Simulation summary

Within hybrid DFT (HSE06), YIrF<sub>6</sub> (R-3, No. 148) is found to have a calculated min. direct gap of 4.56 eV, a calculated SOC-corrected band gap of 4.14 eV and a calculated SOC-corrected minimum direct gap of 4.27 eV. RbNbSBr<sub>4</sub> (C2, No. 5) was studied in hybrid DFT (HSE06), where its calculated min. direct gap equals 2.73 eV and its calculated SOC-corrected band gap equals 2.53 eV. C<sub>10</sub>H<sub>20</sub>N<sub>4</sub>O<sub>4</sub>S (P-1, No. 2) was studied in r²SCAN+rVV10, where its calculated min. direct gap equals 3.75 eV. Na2CaFeO4 (I-4) was studied in hybrid DFT (HSE06), where its calculated min. direct gap equals 3.14 eV. CuMnTeO<sub>6</sub> (P4<sub>2</sub>nm, No. 102) was studied in hybrid DFT (HSE06), where its calculated min. direct gap equals 1.31 eV. Rb<sub>2</sub>Pt(H<sub>2</sub>O<sub>2</sub>)(CN)<sub>4</sub> (C2/c, No. 15) was studied in hybrid DFT (HSE06), where its calculated min. direct gap equals 2.59 eV, its calculated SOC-corrected band gap equals 2.43 eV and its calculated SOC-corrected minimum direct gap equals 2.43 eV. Cs<sub>2</sub>SnO<sub>2</sub> (P2<sub>1</sub>2<sub>1</sub>2<sub>1</sub>, No. 19) was studied in hybrid DFT (HSE06), where its calculated min. direct gap equals 2.88 eV, its calculated SOC-corrected band gap equals 2.83 eV and its calculated SOC-corrected minimum direct gap equals 2.86 eV. Li<sub>2</sub>NdGdF<sub>8</sub> (I-4, No. 82) was studied in hybrid DFT (HSE06) (remark: 4f levels left out), where its calculated min. direct gap equals 9.96 eV. Within hybrid DFT (HSE06), SrAs (Pbca, No. 61) is found to have a calculated min. direct gap of 1.26 eV and a calculated SOC-corrected band gap of 1.17 eV. (HBr)(Br<sub>2</sub>) (P-1, No. 2) was studied in hybrid DFT (HSE06), where its calculated min. direct gap equals 2.80 eV and its calculated SOC-corrected band gap equals 2.60 eV. Cs<sub>2</sub>SrZnCl<sub>6</sub> (Fm-3m, No. 225) was studied in hybrid DFT (HSE06), where its calculated min. direct gap equals 5.86 eV and its calculated SOC-corrected band gap equals 5.84 eV. Within hybrid DFT (HSE06), Sr<sub>4</sub>Y<sub>3</sub>F<sub>17</sub> (P1, No. 1) is found to have a calculated min. direct gap of 8.76 eV and a calculated SOC-corrected band gap of 8.76 eV. GaSeBr (Pmn2<sub>1</sub>, No. 31) was studied in hybrid DFT (HSE06), where its calculated min. direct gap equals 3.26 eV, its calculated SOC-corrected band gap equals 3.13 eV and its calculated SOC-corrected minimum direct gap equals 3.13 eV. BaAt<sub>2</sub>·2H<sub>2</sub>O (C2/c, No. 15) was studied in hybrid DFT (HSE06), where its calculated min. direct gap equals 3.58 eV, its calculated SOC-corrected band gap equals 2.74 eV and its calculated SOC-corrected minimum direct gap equals 2.77 eV. Within hybrid DFT (HSE06), InGa<sub>2</sub>F<sub>9</sub> (P321, No. 150) is found to have a calculated min. direct gap of 7.00 eV and a calculated SOC-corrected band gap of 6.91 eV. Within r²SCAN+rVV10, F$_8$H$_2$TlU (P-1, triclinic) is found to have a calculated min. direct gap of 2.00 eV and a calculated SOC-corrected band gap of 1.70 eV. AuCl$_2$K (R-3m, rhombohedral) was studied in hybrid DFT (HSE06), where its calculated min. direct gap equals 4.77 eV, its calculated SOC-corrected band gap equals 3.98 eV and its calculated SOC-corrected minimum direct gap equals 4.54 eV. Within hybrid DFT (HSE06), Lu<sub>3</sub>TaO<sub>7</sub> (P-1, No. 2) is found to have a calculated min. direct gap of 5.11 eV, a calculated SOC-corrected band gap of 5.02 eV and a calculated SOC-corrected minimum direct gap of 5.02 eV. RbAgBe<sub>2</sub>F<sub>6</sub> (C2/c, No. 15) was studied in hybrid DFT (HSE06), where its calculated min. direct gap equals 5.49 eV and its calculated SOC-corrected band gap equals 5.20 eV. Within hybrid DFT (HSE06), ordered In<sub>0.5</sub>Al<sub>0.5</sub>I<sub>2</sub> (P2<sub>1</sub>/m, No. 11) is found to have a calculated min. direct gap of 3.45 eV, a calculated SOC-corrected band gap of 3.33 eV and a calculated SOC-corrected minimum direct gap of 3.33 eV. Ca2PBr (R-3m) was studied in hybrid DFT (HSE06), where its calculated min. direct gap equals 2.65 eV and its calculated SOC-corrected band gap equals 2.28 eV. Within hybrid DFT (HSE06), Ag2ZnO2 (P43212) is found to have a calculated min. direct gap of 1.31 eV and a calculated SOC-corrected band gap of 1.29 eV. Rb<sub>2</sub>NiCl<sub>5</sub> (I4mm, No. 107) was studied in hybrid DFT (HSE06), where its calculated min. direct gap equals 1.64 eV. Na3HF2 (Immm) was studied in DFT (r2SCAN), where its calculated min. direct gap equals 6.06 eV.